Computed values

Compound  Space group  Method  Computed least direct gap [eV]
BeCdGe2As4  I-4  DFT-HSE06  1.17